DFT results

Compound	System	Method	Remark	Quadrupole coupling C_Q of ¹⁷O [MHz]
InGaZnO4 (amorphous, quench rate = 270 K/ps)	O atom (bonded to 2 Ga and 2 Zn; 3.70 Å from the defect) at an O vacancy holding one H (charge +1; as H on metal; the missing O was bonded to 2 In, 1 Ga and 1 Zn; nearest metals Ga at 1.8 Å, Zn at 2.2 Å, In at 2.6 Å, In at 2.8 Å and Ga at 3.3 Å)	HSE06 on r2SCAN geometries	such values missed their lab check; a learned potential made the glass	2.78